Calculated properties

gas-phase dissociative electron attachment e⁻ + Mo(NtBu)2Cl2 → Mo(NtBu)2Cl⁻ + Cl / ωB97M-V//ωB97X-D3(BJ) (remark: not checked against measurements; far from the other functionals) / thermodynamic energy threshold E_thr at 0 K: 2.36 eV